an intermediate of the gas-phase ligand exchange Mo(CH2CHCH2)Cp(CO)2 + AlH3 → MoH(CH2CHCH2)(CO)2 + AlH2Cp, singlet, with both the old and the new bonds by r2SCAN-D4//ωB97X-D3(BJ) (remark: not checked against measurements) => ΔH_298 with respect to the isolated reactants -42.8 kJ/mol
zinc-blende boron phosphide, As interstitial defect (As_i), -1 charge state, excluding phonon scattering by free carriers by PBEsol (partly with r2SCAN force constants) + T-matrix and Boltzmann transport (remark: the same calculation in r2SCAN missed its lab check on dopants that give free carriers; from a small supercell, whose images affect the defect strongly) => n_defect for a 10% reduction in κ_L at 300 K 8.5e+17 cm⁻³, n_defect for a 50% reduction in κ_L at 300 K 1.8e+19 cm⁻³
hcp Ru(0001) / one sheet of 2H-TaS2 / hcp Ru(0001) junction, stacking order bottom→top, 13:9:13 surface-cell matching, strains up to 1.3%, each layer's close-packed direction rotated by 14°, then 14°, relative to the one beneath, sheet aligned by its zigzag rows by r2SCAN+rVV10 (remark: an idealized interface) => interlayer spacing (between the 2H-TaS2 and the upper Ru) 2.22 Å, shortest S-Ru distance (between the 2H-TaS2 and the upper Ru) 2.36 Å, shortest Ta-Ru distance (between the 2H-TaS2 and the upper Ru) 3.78 Å
amorphous HfO2 film on amorphous InGaZn4O7, O atom (bonded to 3 Hf at 2.04 to 2.21 Å; 1.8 Å into the amorphous HfO2 from the interface) in a stack by HSE (remark: one small model of the interface) => oxygen partial atomic charge (IAO scheme, ground state) -0.80 e